DFT results

According to PBE, orthorhombic LaTaO4 (+1% (001) biaxial strain) (remark: doubtful) has a hole effective mass (harmonic mean over directions) of 2.157 m0.
According to PBEsol, Pb2SnTiO6 [P4/mmm, No. 123] has a heat of formation of -1.90 eV atom⁻¹.